## [Rh(C2H3O2)(H2O)5]²⁺(aq), octahedral, singlet, ligand bound by 1 carboxyl O; ligand, in any protonation state: acetate
ωB97M-V/SMD//B3LYP-D4 with no outer waters results
HOMO energy: -10.773 eV
lowest unoccupied MO energy (orbital may be spatially diffuse): -0.424 eV
implicit solvation energy: -942.9 kJ/mol
dipole moment about the center of mass: 10.72 D

## unfunctionalized RuAl(110), ordered monolayer of the sulfonic acid C10H5F17O3S (R-SO3H → RSO3* + ½ H2, R = 1H,1H,2H,2H-perfluorodecyl), 3.19 molecules/nm², 2 per cell
optB88-vdW on rev-vdW-DF2 geometries results
remark: not checked against measurements; r2SCAN+rVV10's magnetism here may be an artefact; noisy by about 0.05 eV
work function Φ of the uncoated substrate: 4.92 eV